DFT results

* a free-standing (011) film of 8 cation layers cut from polar orthorhombic (Pca21) Hf0.5Zr0.5O2, polar axis c, Hf and Zr in alternate planes, with 1 × (3 O replaced by 2 N) on each face per 37 Å² cell: r2SCAN+rVV10 (remark: not checked against measurements; the bare film is only metastable) change in ionization potential relative to the bare film (from the bulk VBM, averaged over both surfaces) 0.45 eV